DFT results

| formula | symmetry | system | theory | result |
|---|---|---|---|---|
| CaCl$_2$ | Fm-3m, cubic | (111)-oriented surface, 7.6 Å thin film | HSE06@PBE | electron affinity 1.73 eV |
| Mn$_2$ZnAl | P4/mmm, tetragonal | (110)-oriented surface, 3.8 Å thin film | PBEsol | density of states within about 0.2 eV of the Fermi level 1.017 states/eV per atom; spin polarisation near the Fermi level -51.51 %; largest spin moment on one atom 3.247 μB |